the gas-phase reaction AlMeCl2 + NH3 → AlCl2(NH2) + CH4 was studied in transition-state theory on PBE0-D3(BJ) (remark: not checked against measurements; the barrier from the reactants' complex may be much higher), where its log10 of the pseudo-first-order rate constant in s⁻¹ at 100 Pa of co-reactant and 200 °C equals 1.4, its log10 of the pseudo-first-order rate constant in s⁻¹ at 100 Pa of co-reactant and 300 °C equals 1.5 and its log10 of the pseudo-first-order rate constant in s⁻¹ at 100 Pa of co-reactant and 400 °C equals 1.6.

Within r2SCAN meta-GGA, a magnesium–nitrogen defect pair (Mg(Sc)–N(O)) in cubic scandia (No. 206) (energetically preferred configuration in each charge state) (remark: not checked against measurements) is found to have a defect relaxation volume in charge state +3 at EF = E_VBM of 7.9 Å³ and a defect relaxation volume in charge state +3 at EF = E_CBM of 11.9 Å³.

A Nb atom (in Cl4Nb; bonded to 4 Cl, and to 2 O of the surface) of reacted NbCl5 (split into Cl4Nb (on Hf and O) and Cl (on Hf)) on bare (1̄11) surface of monoclinic HfO₂ (adsorbate coverage of 0.76 per nm²) was studied in r²SCAN ΔSCF on r²SCAN+rVV10 geometries (remark: its lab check passed, but had no case like this; its calibration, in a metal, may not carry over; other products may be lower; less sure, as electrons probably drifted into a level that the hole pulls down; less sure for a transition metal in a compound), where its BE(Nb 3d5/2) relative to E_vac of the surface prior to adsorption (single-line experimental calibration) equals 212.74 eV.

Within LC-ωPBE-D3(BJ)/SMD//B3LYP-D4, aqueous Si-Si bond cleavage of Si(OH)-Si by HF₂⁻ plus NH₄⁺, ten-atom silicon cage capped with H, corner site, as on the (111) face (cluster model) (3 additional explicit water molecules, 1 M preassociated etchant, associative pathway) (remark: this method missed its lab check) is found to have a Gibbs free energy of the reactant complex relative to the separated reactants at 25 °C of 15.0 kJ/mol, a relative Gibbs energy of TS1 (Si-F formation, 25 °C, separated reactants taken as zero) of 60.6 kJ/mol, a relative Gibbs energy of intermediate 1 (adduct, 25 °C, separated reactants = 0) of 53.5 kJ/mol, a G_rel of intermediate 2 after bond scission and attachment of a new group to the center (25 °C, reference: separated reactants) of 75.1 kJ/mol, a Gibbs free energy change at 25 °C from the separated reactants to the third transition state (2 H transfers) of 95.0 kJ/mol and a free energy of the product complex with respect to the isolated reactants at 25 °C of -50.8 kJ/mol.

Within ωB97M-V/SMD//B3LYP-D4 with no outer waters, [Au(C₂H₇NO)₂(H₂O)]³⁺(aq) (square planar, singlet, ligand bound by 1 alcohol OH and 2 amine N, protonated at alcohol O and coordinated alcohol O; ligand, in any protonation state: ethanolamine) is found to have a lowest Wiberg bond order from Au to the ligand's amine N of 0.50, a maximum Wiberg bond index between Au and ligand amine N of 0.52, a WBI(Au–OH), ligand alcohol of 0.31 and a Wiberg bond index (WBI) of the Au–water bond of 0.34.

Within rev-vdW-DF2, Br on Mo₃Si(110), Si-terminated and precovered with 7.4 Br adatoms/nm² (slab cell with a surface area of 1.35 nm²) is found to have a minimum adsorbate–surface Br–Si distance of 2.31 Å.

Within LC-ωPBE-D3(BJ)/SMD//B3LYP-D4, the aqueous cleavage of the Si-O bond of Si(OH)2-O in the ring Si(OH)2O(SiH2O)3 (a cluster model of SiO2) by HF with HCl (3 further explicit waters, etchant at 1 mol/L, its parts already together, associative path) (remark: this method missed its lab check) is found to have an overall free-energy barrier ΔG‡ (25 °C, largest climb from the reactants or any earlier minimum) of 58.4 kJ/mol and a log10 of the pseudo-first-order Eyring rate constant per bond in s⁻¹ at 25 °C and 1 mol/L preassociated etchant of 2.6.

A Hf atom (bonded to 6 O at 1.92 to 2.39 Å; 2.5 Å from the defect's centre; 6.1 Å into the amorphous HfO2 from the interface) at an O vacancy (charge +2; 4.2 Å into the amorphous HfO2 from the interface) in a stack of amorphous HfO2 on monolayer MoS2 was studied in HSE06 on HSE06+D3(BJ) geometries (remark: one small model of the interface), where its ground-state Hf partial charge from intrinsic atomic orbitals equals 1.54 e.

Within rev-vdW-DF2, the band of the symmetric Mo-O stretch of O bonded to Mo and two Sn (one mode per cell) at the reacting site after the step MoO2Cl2 → MoO2Cl* + Cl* on rutile-phase SnO₂(110), clean (1.3 nm² per periodic cell) (remark: such values missed their lab check in r2SCAN+rVV10; the product may have lower forms) is found to have a ν̃_harm of 599 cm^-1.

Within r²SCAN+rVV10, WCl₅ on θ-TaN(0001) with a full NH layer in place of the next N layer (molecular adsorbate, areal density 1.12 nm⁻²) (remark: the program warned about an electronic state; an idealized termination) is found to have a deformation energy of the surface of 0.08 eV, an energy cost of distorting the adsorbate from its free geometry to its adsorbed geometry of 0.23 eV, an E_int between the deformed adsorbate and surface of -1.79 eV, a nonlocal correlation contribution to the adsorption energy (dispersion) of -0.51 eV, a ΔZPE_ads of 0.00 eV and a maximum adsorbate vibrational wavenumber (harmonic approximation) of 428 cm^-1.

Interstitial tungsten (Wᵢ) in rhombohedral LAO (No. 167) was studied in r2SCAN meta-GGA (remark: the spin is unsure; a lower state may be missing; the guest may have taken a host atom's site), where its number of unpaired electrons in the +6 charge state equals 0.0, its number of unpaired electrons in the +5 charge state equals 1 and its W site-projected magnetic moment inside the PAW augmentation sphere, defect charge +5 equals 0.75 μB.

An In atom (bonded to 5 O; to 6 O without the defect; 3.68 Å from the defect) at an O vacancy with one H 2.2 Å away (charge -1; as H on metal; the missing O was bonded to 3 Ga; the metals nearest to the vacant site are Ga at 1.6 Å, Ga at 1.6 Å, Ga at 2.5 Å, Ga at 3.2 Å and Ga at 3.3 Å) in amorphous In-Ga-Zn oxide (In:Ga:Zn = 1:3:2) was studied in r2SCAN meta-GGA (remark: such values missed their lab check, which had only other elements; a learned potential made the glass; metals trap two of the electrons, and in HSE06 such forms are almost never as stable as charge +1), where its ¹¹⁵In nuclear quadrupole coupling constant (C_Q) equals -423 MHz and its quadrupolar asymmetry parameter ηQ equals 0.56.

Within r²SCAN+rVV10, a free-standing (1̄11) slab of monoclinic (P21/c) HfO₂ with 6 cation layers (2 H₂O on each face, 2 Y_Hf + 1 V_O per 44 Å² cell, dopants in the surface cation layer) (remark: not checked against measurements; includes a lasting rearrangement of the host) is found to have a dissolution energy of bixbyite Y₂O₃ with displaced host cations forming monoclinic HfO₂ of -0.174 eV per Y.

Within PBE0-D3(BJ)/SMD//B3LYP-D4, the aqueous cleavage of the Si-O bond of Si(OH)2F-OSiH3 (a cluster model of SiO2) by water (6 further explicit waters, in pure water, associative path) (remark: this method missed its lab check) is found to have a Gibbs free energy of the reactant complex relative to the separated reactants at 25 °C of 2.8 kJ/mol, a relative Gibbs energy of TS1 (Si-O formation, 25 °C, separated reactants taken as zero) of 39.3 kJ/mol, a relative Gibbs energy of intermediate 1 (adduct, 25 °C, separated reactants = 0) of 30.7 kJ/mol, a ΔG(separated reactants → adduct Int2) at 25 °C of 42.3 kJ/mol, a Gibbs free energy of the third intermediate (adduct) relative to the separated reactants at 25 °C of 46.1 kJ/mol and a free energy of the product complex with respect to the isolated reactants at 25 °C of 13.5 kJ/mol.

Within HSE06 hybrid DFT, a nickel atom occupying an aluminum lattice site (Ni(Al)) in alpha-aluminum oxide (No. 167) (charge -2, spin 1/2, about C1 symmetry, nucleus: Al with 6 O at 1.81 to 2.07 Å, 2.76 Å from the atom with the most spin) (remark: the isotropic part lacks core polarization) is found to have a ²⁷Al principal hyperfine constant Aii (smallest in magnitude) of 0.13 MHz, a principal ²⁷Al hyperfine coupling of second-largest magnitude of -2.67 MHz and an aluminum-27 A-tensor principal value with the largest magnitude of -2.71 MHz.

Within ωB97M-V/SMD//B3LYP-D4, wet-chemical Ge-Si bond oxidation in SiGe (Ge(SiH₃)₂(OH)-SiH₃ cluster) by aqueous H₂O₂ containing HCl (stepwise oxidation, alternative to the lowest path found, 3 added explicit waters, 1 M preassembled etchant) (remark: this method missed its lab check; ωB97M-V's barriers for Ge and SiGe are far above those from measured etch rates) is found to have an overall free-energy barrier ΔG‡ (25 °C, largest climb from the reactants or any earlier minimum) of 88.1 kJ/mol.